Simulation summary

compound & symmetry & case & theory & remark & shortest Si–N bond length, q = +2 [Å] & shortest Si–N bond length, q = -1 [Å] & shortest Si–N bond length, q = -2 [Å] \\
\hline
monoclinic ScAl7N8 & Cm & Si interstitial (Si_i), an ordered alloy & r²SCAN & this charge state isn't settled & 1.72 & 1.74 & 1.81 \\